We ran GGA-PBEsol on a dilute Rh solute in C₃GaZr₄ [P6₃/mmc] and found that its Ga-site substitutional solution enthalpy of Rh is 0.15 eV, its heat of solution of rhodium on the gallium sublattice at the solubility limit is 1.23 eV and its ΔV per Rh-for-Ga substitution is -4.6 Å^3.